DFT results

Calculations on In2AlAs3(11-20) surface (P3m1) (film 6.4 angstroms in thickness) with GGA-PBE yield a surface energy of 0.52 J/m².

With r²SCAN, we obtain for ordered W0.5Mo0.5Si2(100) surface (Cmmm) (film 11.4 angstroms in thickness) a density of states within about 0.2 eV of the Fermi level of 0.362 states/eV per atom.

Calculations on the point defect Pb_Ir in LaIrGe (I4_1md) (sublattice concentration 1/10) with GGA-PBEsol yield a density of states within about 0.4 eV of the Fermi level of 0.704 states/eV per atom.

With GGA-PBE, we obtain for the point defect N_C (next to 3 Ta and 3 Ti) in Ta2TiC3 (P-3m1) (sublattice concentration 1/12) a lattice constant a of 3.137 Å, a lattice constant c of 7.651 Å, a mean distance from the doped site to its 6 nearest neighbours of 2.224 Å and a change in volume per atom of -0.364 %.